First-principles data

wurtzite AlN, C_{N}-Ti_{Al} pair, charge -1, spin 1/2, about Cs symmetry, nucleus: Al with 1 C at 1.89 Å and 3 N at 1.90 to 1.91 Å, 3.14 Å from the atom with the most spin, mean of 2 alike by DFT-HSE06 (remark: the isotropic part lacks core polarization) -> isotropic component of the aluminum-27 hyperfine interaction 6.81 MHz, b(²⁷Al) = (A∥ − A_iso)/2 1.01 MHz
alpha-Al2O3, Mg_{Al}-Zr_{Al} pair, charge -1, spin 1/2, about C1 symmetry, nucleus: Al with 6 O at 1.78 to 2.00 Å, 3.62 Å from the atom with the most spin by DD-PBE0 on HSE06 geometries (remark: the isotropic part lacks core polarization) -> isotropic component of the aluminum-27 hyperfine interaction 23.3 MHz, b(²⁷Al) = (A∥ − A_iso)/2 1.16 MHz